Simulation summary

aqueous conversion of [Zr(HPO4)(OH)(H2O)4]⁺ (pentagonal bipyramidal, singlet, ligand bound by 2 phosphoryl O, protonated at phosphoryl O) to [Zr(H2PO4)(OH)2(H2O)4]⁺ (pentagonal bipyramidal, singlet, ligand bound by 1 phosphoryl O, protonated at phosphoryl O ×2), balanced by liquid water; ligand, in any protonation state: phosphate; ωB97M-V/SMD//B3LYP-D4 with no outer waters (remark: not checked against measurements); standard Gibbs free energy change at 25 °C: 14.1 kJ mol⁻¹
aqueous conversion of [Pb(C6H5O2)(H2O)2]⁺ (seesaw, singlet, ligand bound by 1 phenolic O and 1 phenolic OH, protonated at coordinated phenolic O) to [Pb(C6H5O2)(H2O)4]⁺ (square pyramidal, singlet, ligand bound by 1 phenolic O, protonated at phenolic O), balanced by liquid water; ligand, in any protonation state: catecholate; ωB97M-V/SMD//B3LYP-D4 with 12 explicit outer waters and a learned potential's vibrations (remark: not checked against measurements; unsure by about 10 kJ/mol); standard Gibbs free energy change at 25 °C: 14.0 kJ mol⁻¹
aqueous conversion of [WOF3(OH)(H2O)]⁻ (distorted octahedral, doublet) to [WOF3(OH)]⁻ (trigonal bipyramidal, doublet), any H2O consumed or released counted as liquid water; r2SCAN-D4/SMD//B3LYP-D4 with no outer waters (remark: not checked against measurements); standard Gibbs free energy change at 25 °C: 3.8 kJ mol⁻¹
aqueous conversion of [Sc(C2H4NO2)(OH)(H2O)4]⁺ (pentagonal bipyramidal, singlet, ligand bound by 1 amine N and 1 carboxyl O) to [Sc(C2H4NO2)(OH)(H2O)3]⁺ (octahedral, singlet, ligand bound by 1 amine N and 1 carboxyl O), balanced by liquid water; ligand, in any protonation state: glycinate; LC-ωPBE-D3(BJ)/SMD//B3LYP-D4 with no outer waters (remark: not checked against measurements); standard Gibbs free energy change at 25 °C: -10.1 kJ mol⁻¹
aqueous conversion of [Mg(C4H5O6)(H2O)5]⁺ (octahedral, singlet, ligand bound by 1 carboxyl O, protonated at alcohol O ×2 and carboxyl O) to [Mg(C4H5O6)(H2O)4]⁺ (octahedral, singlet, ligand bound by 1 alcohol OH and 1 carboxyl O, protonated at alcohol O, carboxyl O and coordinated alcohol O), balanced by liquid water; ligand, in any protonation state: L-tartrate; ωB97M-V/SMD//B3LYP-D4 with 12 explicit outer waters and a learned potential's vibrations (remark: not checked against measurements; unsure by about 10 kJ/mol); standard Gibbs free energy change at 25 °C: 7.0 kJ mol⁻¹
aqueous conversion of [VO(C2H4NO2)(H2O)3]⁺ (distorted octahedral, doublet, ligand bound by 1 amine N and 1 carboxyl O) to [VO(C2H4NO2)(H2O)2]⁺ (square pyramidal, doublet, ligand bound by 1 amine N and 1 carboxyl O), balanced by liquid water; ligand, in any protonation state: glycinate; ωB97M-V/SMD//B3LYP-D4 with no outer waters (remark: not checked against measurements); standard Gibbs free energy change at 25 °C: 10.6 kJ mol⁻¹
aqueous conversion of [Ba(C3H3O4)(H2O)8]⁺ (capped square antiprismatic, singlet, ligand bound by 1 carboxyl O, protonated at carboxyl O) to [Ba(C3H3O4)(H2O)7]⁺ (dodecahedral, singlet, ligand bound by 1 carboxyl O, protonated at carboxyl O), balanced by liquid water; ligand, in any protonation state: malonate; LC-ωPBE-D3(BJ)/SMD//B3LYP-D4 with no outer waters (remark: not checked against measurements); standard Gibbs free energy change at 25 °C: -11.3 kJ mol⁻¹
the aqueous conversion of [Mo(C6H4O2)(OH)2(H2O)2] (distorted octahedral, triplet, ligand bound by 2 phenolic O) to [MoO(C6H4O2)(H2O)3] (octahedral, singlet, ligand bound by 2 phenolic O), balanced by liquid water; ligand, in any protonation state: catecholate; LC-ωPBE-D3(BJ)/SMD//B3LYP-D4 with no outer waters (remark: not checked against measurements); standard Gibbs free energy change at 25 °C: 30.8 kJ mol⁻¹